Computed values

compound, space group, case, theory, remark, formation enthalpy [eV]
Pb4Sn2S3Te3, "P3m1, trigonal", "neutral Sn vacancy (next to 6 Te), pure-element reservoirs, 48-atom supercell", PET-OMAD-S (machine-learned potential), -, 0.85
PdTe2, "Pnma, orthorhombic", "neutral C interstitial defect, supercell size: 24 atoms, chemical potential limit: Te-rich", optB86b-vdW, doubtful: it includes the strain energy of another functional's geometry, 3.73